Computed values

According to DFT (PBEsol), MgZnO2 [#115] (-0.8% equibiaxial strain in (100)) has a length of lattice vector c of 4.445 angstrom, a D_calc of 4.315 g/cm^3, an average nearest-neighbour interatomic distance of 1.963 angstrom, a min. Zn–1NN distance of 1.973 angstrom, a maximum first-shell Zn–neighbour separation r_max of 1.974 angstrom and a strain component in the direction normal to (100) of 0.649 %.